Computed values

We ran r²SCAN+rVV10 on the reaction TiI4 → TiI3* + I* at a full inhibitor layer of aniline (bound by aniline → C6H6N* + ½ H2; 5.4 per nm²), less one molecule per cell, on bare copper(111) (1.48 nm² supercell) and found that its net Bader charge of the reacting Cu atom at the TS is 0.00 e, its net Bader charge of the reacting Ti atom at the TS is 1.65 e and its net Bader charge of the reacting I atom at the TS is -0.49 e.